DFT results

La4C5Cl2 (C2/m) by DFT (r2SCAN) => calculated band gap 0.00 eV
CdPrCsTe3 (Cmcm) by hybrid DFT (HSE06) (remark: 4f levels left out) => calculated band gap 2.25 eV
RuRe (P-6m2) by DFT (r2SCAN) => calculated band gap 0.00 eV
BiBa4S2 (Cmcm) by DFT (r2SCAN) => calculated band gap 0.00 eV
MgBi2O4 (C2/m) by G0W0 with spin-orbit coupling => calculated band gap 3.51 eV
MgLi2SiSe4 (I-42m) by hybrid DFT (HSE06) => calculated band gap 3.39 eV
chalcopyrite MgGeAs2 by r²SCANh => calculated band gap 1.71 eV
Pt5Mn2Ge (Pbam) by r²SCAN+rVV10 => calculated band gap 0.00 eV